Ni2AgAl3 in P4/mmm; mBEEF (remark: doubtful: it includes the strain energy of another functional's geometry); formation energy from the elements -0.57 eV atom⁻¹
TaNb2Ge2 in P4/mbm; PBEsol; formation energy from the elements -0.47 eV atom⁻¹
Pd3V2S8 in P-3m1; PET-MAD-S 1.6+D3(BJ) (machine-learned potential) (remark: doubtful: it relaxed to a cell whose proportions differ from the given one's by over 8%); formation energy from the elements -0.66 eV atom⁻¹
InHf2Zr3N4 in C2/m; BEEF-vdW; formation energy from the elements -0.80 eV atom⁻¹
HfNb2Ir9 in P-3m1; OFR2; formation energy from the elements -0.72 eV atom⁻¹
Ni2AuSn2 in P3m1; SevenNet-0 (machine-learned potential); formation energy from the elements -0.22 eV atom⁻¹
Mg2BiSbN4 in Pmn2_1; MACE-MPA-0+D3(BJ) (machine-learned potential) (remark: doubtful: it relaxed to a cell whose proportions differ from the given one's by over 8%); formation energy from the elements -0.26 eV atom⁻¹
CdHg4Se2S3 in C2; PET-OMAD-S (machine-learned potential); formation energy from the elements -0.27 eV atom⁻¹
Sc3Rh4Zn in R-3m; PET-OMat-S (machine-learned potential); formation energy from the elements -0.89 eV atom⁻¹
TaNbSe8ICl in P1; r2SCAN+D3(BJ); formation energy from the elements -0.60 eV atom⁻¹
AgBF5 in P4/n; PBEsol; formation energy from the elements -2.11 eV atom⁻¹
Sr2Ag in Pnma; PBEsol; formation energy from the elements -0.18 eV atom⁻¹
HfZr2ZnO in Cmc2_1; r²SCAN; formation energy from the elements -1.30 eV atom⁻¹
MgPt4Zn2Ge in P4/mmm; PBEsol; formation energy from the elements -0.56 eV atom⁻¹
Na2ScO6I in R-3; r2SCAN+D3(BJ); formation energy from the elements -1.91 eV atom⁻¹
MgNi5AsP in C2/c; HSE06; formation energy from the elements -0.39 eV atom⁻¹